DFT results

amorphous Al2O3 bearing 7.2 OH groups per square nanometer, Si atom (bonded to N and 3 C) of intact adsorbed trimethyl(pyrrolidino)silane, 0.90 nm⁻² coverage | r2SCAN on r2SCAN+rVV10 geometries (remark: one small patch, and a learned potential made the glass; the surface is metastable, as it has a lower form; a bond of the surface opens) | ground-state QTAIM charge of Si: 2.85 e | Bader charge of Si with the core hole (hole charge included): 2.05 e | core-hole-induced increase in the adsorbate's Bader electron count (overestimates CT): 0.10
hydroxylated (010) face of beta-Ga2O3, bearing 5.8 terminal and 5.8 bridging OH per square nanometer, onto which 1.5 HF per square nanometer have been adsorbed, reaction HF(g) → HF(surface, split or whole), surface area of 1.37 nm² per cell | HSE06//r2SCAN+rVV10 (remark: not checked against measurements) | mean reaction energy between zero coverage and this coverage: -1.12 eV | ΔEr averaged over the coverage interval starting at 0.7 nm⁻² and ending at this coverage: -1.11 eV